{"compound": "Y3Os4Ge13", "space_group": "Pm-3n", "method": "r²SCAN", "bulk modulus [GPa]": 128}
{"compound": "La6Pt5Au", "space_group": "C2/m", "method": "r²SCAN", "unscreened Drude plasma energy [eV]": 4.44, "minimum principal-axis bare plasma energy ħω_p,min [eV]": 4.39, "lowest plasmon excitation energy [eV]": 2.52, "energy width of the transparent range above the plasmon [eV]": 0.00, "Q_LSP (−ε′/ε″) at 633 nm": 1.1, "solar absorptivity of the opaque material [%]": 40}
{"compound": "ScMgInGa", "space_group": "Pmmm", "method": "r²SCAN", "Sc 3d partial density of states at the Fermi level per eV per Sc atom": 0.62, "In 5s partial density of states at the Fermi level per eV per In atom": 0.030, "In 5p partial density of states at the Fermi level per eV per In atom": 0.21, "Ga 4s partial density of states at the Fermi level per eV per Ga atom": 0.029, "Ga 4p partial density of states at the Fermi level per eV per Ga atom": 0.19}
{"compound": "Lu3Ru", "space_group": "Pnma", "method": "r²SCAN", "electric field gradient (EFG) Vzz at ruthenium nuclei [×10²¹ V/m²]": 5.00, "η of the EFG at Ru": 0.00, "unsigned quadrupole coupling constant (QCC) of Ru [MHz]": 55.6, "highest ν_NQR(Ru) [MHz]": 16.7}
{"compound": "Na2LiInSb2", "space_group": "Ibam", "method": "r²SCAN+rVV10 shifted to the HSE06 gap", "refractive index n (λ → ∞)": 3.21, "electronic dielectric constant": 10.3, "index of refraction n for 589 nm light": 4.39, "long-wavelength birefringence": 0.289, "Δn at 589 nm": 0.989, "direct optical absorption onset E_onset at 1 μm⁻¹ [eV]": 1.53}
{"compound": "La2YGaO", "space_group": "P4/mmm", "method": "r²SCAN", "bare plasma frequency ωpl [eV]": 3.83, "rms Fermi velocity ⟨v_F²⟩^(1/2) [×10⁵ m/s]": 4.66, "bulk resistivity × electron mean free path [×10⁻¹⁶ Ω m²]": 16.2}
{"compound": "Ba2Zn3Sn4Ge", "space_group": "P-4m2", "method": "r²SCAN", "shortest Zn–Sn distance [Å]": 2.69, "shortest Sn–Ge distance [Å]": 2.80, "shortest Ba–Zn distance [Å]": 3.61}
{"compound": "Au5In3", "space_group": "Cmmm", "method": "r²SCAN", "mean atoms-in-molecules (AIM) basin volume for Au [Å³]": 21.0, "mean atoms-in-molecules (AIM) basin volume for In [Å³]": 16.5}
{"compound": "C16H16O5", "space_group": "P21", "method": "r²SCAN+rVV10", "conduction-band effective mass along b [m_0]": 7.6, "effective electron mass in the a direction [m_0]": 11}
{"compound": "C13H8ClNO4", "space_group": "Cc", "method": "r²SCAN+rVV10", "shortest C–H distance [Å]": 1.08, "shortest C–O distance [Å]": 1.21, "shortest O–N distance [Å]": 1.22, "distance between nearest carbon atoms [Å]": 1.38, "shortest C–Cl distance [Å]": 1.73}
{"compound": "La4Rh2Zn5", "space_group": "P2/m", "method": "r²SCAN", "absorptive part of the interband relative permittivity at 0.5 eV": 97, "absorptive part of the interband relative permittivity at 0.75 eV": 62, "absorptive part of the interband relative permittivity at 1 eV": 37, "absorptive part of the interband relative permittivity at 1.25 eV": 28, "absorptive part of the interband relative permittivity at 1.5 eV": 24, "absorptive part of the interband relative permittivity at 2 eV": 16}
{"compound": "Ba2La2Si4O13", "space_group": "P-1", "method": "r²SCAN", "shortest Si–O distance [Å]": 1.60, "shortest La–O distance [Å]": 2.38, "shortest Ba–O distance [Å]": 2.71}
{"compound": "Cd2(PO4)F", "space_group": "C2/c", "method": "r²SCAN + spin-orbit coupling", "hole-band spin splitting [meV]": 0.00, "spin-splitting coefficient αVB [eV Å]": 0.00, "CB spin splitting [meV]": 0.00, "conduction band spin splitting parameter αc [eV Å]": 0.00}
{"compound": "Sr2SnSe3", "space_group": "P-3m1", "method": "r²SCAN+rVV10", "conduction-band effective mass [m_0]": 0.31}
{"compound": "Ca2AgBiSe4", "space_group": "P2/m", "method": "HSE", "computed minimum direct band gap [eV]": 1.57, "computed band gap with SOC [eV]": 1.01, "computed minimum direct band gap with spin-orbit coupling [eV]": 1.01}
{"compound": "Cu4GeS4", "space_group": "P21/c", "method": "r²SCAN", "mean atoms-in-molecules (AIM) basin volume for Cu [Å³]": 13.3, "mean atoms-in-molecules (AIM) basin volume for Ge [Å³]": 13.8, "mean atoms-in-molecules (AIM) basin volume for S [Å³]": 22.3}
{"compound": "Rb2Ni3RhF12", "space_group": "R-3m", "method": "HSE", "computed band-gap energy [eV]": 0.00}
{"compound": "ScZrSn2", "space_group": "P2/c", "method": "r²SCAN", "shortest Sc–Sn distance [Å]": 2.92, "shortest Zr–Sn distance [Å]": 2.93}
{"compound": "Y2Pd4InGe3", "space_group": "P-4m2", "method": "r²SCAN", "mean atoms-in-molecules (AIM) basin volume for Y [Å³]": 16.3, "mean atoms-in-molecules (AIM) basin volume for Pd [Å³]": 20.9, "mean atoms-in-molecules (AIM) basin volume for In [Å³]": 18.8, "mean atoms-in-molecules (AIM) basin volume for Ge [Å³]": 18.3}
{"compound": "G-phase Nb6Fe16Si7", "method": "r²SCAN", "shear modulus [GPa]": 87.5, "elastic modulus [GPa]": 226, "Poisson's ratio": 0.29, "theoretical density [g/cc]": 7.43, "inverse volume compressibility [GPa]": 181, "universal elastic anisotropy index": 0.05}
{"compound": "CaTa2O3(PO4)2", "space_group": "C2/c", "method": "r²SCAN", "stiffness matrix element C46 [GPa]": 12.2}
{"compound": "Na2VCl4", "space_group": "Cmmm", "method": "r²SCAN+U", "net magnetization [μB per atom]": 0.00}
{"compound": "MoCr3Ga2C2", "space_group": "P3m1", "method": "r²SCAN", "m(Mo) [Bohr magnetons]": -0.07}
{"compound": "Hf6ZnIn2", "space_group": "P-62m", "method": "r²SCAN", "bulk resistivity times mean free path along the axis where the product is largest [×10⁻¹⁶ Ω m²]": 63.3}
{"compound": "Gd3Ni2Rh2Si4", "space_group": "Immm", "method": "r²SCAN", "Gd 5d partial density of states at the Fermi level per eV per Gd atom": 0.62, "Gd 4f partial density of states at the Fermi level per eV per Gd atom": 0.026, "Ni 3d partial density of states at the Fermi level per eV per Ni atom": 0.43, "Rh 4d partial density of states at the Fermi level per eV per Rh atom": 0.23, "Si 3p partial density of states at the Fermi level per eV per Si atom": 0.30}
{"compound": "Sc5Ge2Bi", "space_group": "I4/mcm", "method": "r²SCAN", "electron population outside the atomic regions per formula unit": 0.28}
{"compound": "La5Cu4GaAl15", "space_group": "I4mm", "method": "r²SCAN", "C_abs/V of a small sphere in water (400–700 nm) [μm²/μm³]": 12, "C_abs/V of a small sphere in water (700–1350 nm) [μm²/μm³]": 4.4}
{"compound": "ZrRhSn", "space_group": "P-62m", "method": "r²SCAN", "C_abs/V of a small sphere in water (400–700 nm) [μm²/μm³]": 9.5, "C_abs/V of a small sphere in water (700–1350 nm) [μm²/μm³]": 3.6}
{"compound": "NiZn2", "space_group": "P4/mmm", "method": "r²SCAN", "Ni 3d orbital occupancy per atom": 9.1, "occupied Ni 3d band center relative to the Fermi level [eV]": -2.03, "Zn 3d orbital occupancy per atom": 10, "occupied Zn 3d band center relative to the Fermi level [eV]": -7.28}
{"compound": "Pd6GeSb", "space_group": "P4/mmm", "method": "r²SCAN", "avg. Bader charge (Pd) [e]": -0.19, "avg. Bader charge (Ge) [e]": 0.47, "avg. Bader charge (Sb) [e]": 0.65}
{"compound": "K4CaZn3F12", "space_group": "Im-3m", "method": "r²SCAN", "η of the EFG at Zn": 0.00, "unsigned quadrupole coupling constant (QCC) of Zn [MHz]": 9.65, "highest ν_NQR(Zn) [MHz]": 2.90}
{"compound": "NaGd3Ti2Sb2O14", "space_group": "C2/m", "method": "HSE", "computed minimum direct band gap [eV]": 4.11, "computed band gap with SOC [eV]": 4.06}